Simulation summary

| Compound | Space group | System | lab value | Functional | Remark | Result |
|---|---|---|---|---|---|---|
| MnNb2HfP2 | Pmn2_1 | - | - | RPBE | - | net magnetic moment 0.32 μB per atom |
| GeBiSbTe4 | R3m | Te-site P (next to 3 Bi), 1 in 16 | - | LDA | doubtful: it includes the strain energy of another functional's geometry | substitution energy 0.83 eV |
| AgBaO2(0 0 1) surface | Cmcm | 8.7 Å film | - | PBE | - | electron affinity 3.32 eV |
| AuSrSi3 | I4mm | Au-site Pd, 1 in 5 | - | revPBE | - | density of states within about 0.4 eV of the Fermi level 0.301 states/eV per atom |
| Sc3Ga2N5 | I4/mmm | (110) surface, 4.4 Å film | - | PET-OMat-S (machine-learned potential) | - | surface energy 0.91 J/m² |
| K4Na4Si3GeAs8 | C2 | - | - | TPSS | doubtful: it includes the strain energy of another functional's geometry | energy of mixing from KNaGeAs2 and KNaSiAs2 in the Ima2 structure 0.607 meV/atom |
| NbWTe4 | P-6m2 | neutral W-on-Nb antisite, 24-atom cell | - | rev-vdW-DF2 | doubtful | density of states within about 0.4 eV of the Fermi level 0.358 states/eV per atom |
| IrNi3Si4 | Pm | - | - | PBE | - | density of states within about 0.4 eV of the Fermi level 0.296 states/eV per atom |
| Ti2N(0 0 1) surface | I4_1/amd | 6.5 Å film | - | PET-OMat-S (machine-learned potential) | - | surface energy 1.83 J/m² |
| 2H-MoTe2 | - | 2D form, 3 layers | - | vdW-DF-cx | - | mean electron effective mass 0.57 electron masses |
| Ge4SOSeTe | Pm | - | - | r²SCAN | - | mean electron effective mass 0.77 electron masses |
| NbScSe4 | P2/m | 2D form, 1 layer | - | PBE+D3(BJ) | - | cleavage energy 0.53 J/m² |
| Ta2HfSi6 | C222 | - | - | PET-OMAD-S (machine-learned potential) | without LO-TO splitting | highest zone-center phonon frequency 385 cm⁻¹ |
| CrSi | P213 | (001) surface, 4.5 Å film | - | PBEsol | doubtful | density of states within about 0.2 eV of the Fermi level 0.590 states/eV per atom |
| beta-Bi2O3(0 0 1) surface | - | 8.3 Å film | - | r2SCAN+rVV10 | - | electron affinity 4.38 eV |
| NiGe(0 1 0) surface | Pmmn | 6.7 Å film | - | PBE | - | mean distance to the nearest neighbour 2.381 Å; distance between the film's outermost nuclei 5.001 Å; shortest distance between two atoms 2.346 Å |
| NbTa3Hf2C6 | Pm | neutral Hf antisite on the Ta site (site 3 of 3), 24-atom cell, from the pure elements | - | PBEsol | - | formation energy -0.68 eV |
| SnSi2O6 | C2 | Ga substituting for Sn, 1 in 4 | - | PBE+D3(BJ) | - | net spin moment of the cell 1 μB; largest spin moment on one atom 0.095 μB |
| NaCl-type BaSe | - | neutral vacant Ba site, 32-atom cell, Se-rich | - | PET-OMat-S (machine-learned potential) | - | formation energy 2.12 eV |
| Rh | - | (311) film, about 11 Å thick, with Ru for the outermost Rh | - | PBEsol | - | calculated band gap 0.00 eV |
| NiCoFeAl | I4/mmm | - | - | PBEsol | - | formation energy -0.32 eV per atom |
| tetragonal LaC2(0 0 1) surface | I4/mmm | 6.5 Å film | - | PBEsol | - | density of states within about 0.2 eV of the Fermi level 0.321 states/eV per atom |
| beta-FeB | Pnma | (001) surface, 6.0 Å film | FeB (Pnma): work function 3.6 eV | PBEsol | - | work function 4.63 eV |
| Ga4In2Au3(0001) surface | P-3m1 | 10.8 Å film | - | PBE+D3(BJ) | doubtful: it includes the strain energy of another functional's geometry | surface energy 0.83 J/m² |